Calculated properties

## ZrTe (P-6m2)
r2SCAN meta-GGA results
remark: without LO-TO splitting
highest-frequency Γ mode without LO–TO splitting: 203 cm^-1

## ruarsite (RuAsS) (P2₁/c)
HSE06 + spin-orbit coupling results
thermoelectric power of the undoped crystal at 900 K with density-of-states scattering: 95 μV/K

## rhombohedral SmOF, mobile electrons
HSE06 hybrid DFT results
(PF/τ)_max (300 K): 18 ×10¹⁰ W/(m K² s)
(PF/τ)_max (600 K): 34 ×10¹⁰ W/(m K² s)
(PF/τ)_max (900 K): 46 ×10¹⁰ W/(m K² s)

## Be₂MgSe₃ (Cc)
r2SCAN meta-GGA results
rms atomic displacement of magnesium per Cartesian direction at 0 K: 0.058 angstrom
rms atomic displacement of beryllium per Cartesian direction at 0 K: 0.070 angstrom
rms atomic displacement of selenium per Cartesian direction at 0 K: 0.041 angstrom

## MgBa₂P₂ (Cmc2₁)
r2SCAN and r2SCAN+rVV10 results
remark: signs depend on the cell's orientation
r33 Pockels coefficient: -4.53 pm/V
r42 Pockels coefficient: 2.31 pm/V
r23 Pockels coefficient: 2.29 pm/V
r13 Pockels coefficient: 1.64 pm/V
r51 Pockels coefficient: 1.41 pm/V

## Zr₃Si (P4₂/n), for T = 600 K
r2SCAN meta-GGA results
remark: metallic, and in good metals electrons carry most of the heat; the lattice part leaves out scattering by electrons, so may be too high
lattice component of thermal conductivity (κl): 2.8 W/m·K
isotope-pure lattice thermal conductivity (LTC): 2.9 W/m·K
lattice thermal conductivity of a polycrystal with 100 nm grains: 2.1 W/m·K
thermal diffusivity due to phonons: 1.4 mm²/s
CV: 1.96 MJ/(m³ K)
Cv-weighted anharmonic phonon linewidth as % of frequency: 1.5

## TaO(AsO4) (P4/n)
HSE06 hybrid DFT results
ε_inf: 3.79
index of refraction: 1.95
n_max − n_min: 0.034
normal-incidence reflectance below the band gap: 0.103
electronic polarisability: 9.97 Å³ per formula unit

## Mo₇La₇O₃₀ (R-3)
r2SCAN+U results
rms atomic displacement of lanthanum per Cartesian direction at 0 K: 0.035 angstrom
rms atomic displacement of molybdenum per Cartesian direction at 0 K: 0.032 angstrom
rms atomic displacement of oxygen per Cartesian direction at 0 K: 0.059 angstrom

## AgAsO₃ (C2/m)
r2SCAN + spin-orbit coupling results
remark: The undoped crystal's own electrons and holes change the coefficient by 10 μV/K or more up to 10¹⁹ per cm³ at 900 K, and the second set's often at heavier doping and lower temperature too. Those values, of which some even have their sign reversed, hang on the gap, and on giving electrons and holes the same relaxation time. r2SCAN usually makes a gap too narrow. HSE06 gives these bands a gap of 1.97 eV
intrinsic carrier concentration at 600 K: 2.1e+16 cm^-3
intrinsic carrier concentration at 900 K: 6.1e+17 cm^-3

## Sr8CaP6 (R-3), holes
HSE06 + spin-orbit coupling results
Seebeck coefficient at 600 K and a carrier concentration of 1e+18 cm⁻³: 542 μV/K
Seebeck coefficient at 600 K and a carrier concentration of 1e+19 cm⁻³: 345 μV/K
Seebeck coefficient at 600 K and a carrier concentration of 1e+20 cm⁻³: 163 μV/K
Seebeck coefficient at 600 K and a carrier concentration of 1e+21 cm⁻³: 44 μV/K

## Ta₂RuO₇F (Cmmm), for T = 300 K
r2SCAN meta-GGA results
lattice thermal conductivity along the a axis within a single 100 nm grain: 7.4 W/m·K
phonon thermal conductivity in the b direction inside one 100 nm grain: 8.0 W/m·K
lattice contribution to the thermal conductivity along c within one grain of size 100 nm: 14 W/m·K

## ordered Ge₀.₁₂₅Si₀.₈₇₅O₂ (P3₁21), for T = 300 K
r2SCAN meta-GGA results
third- to second-order force ratio F3/F2 in percent at classical thermal displacements: 13
% of heat-carrying phonon scattering from 4ph processes: 36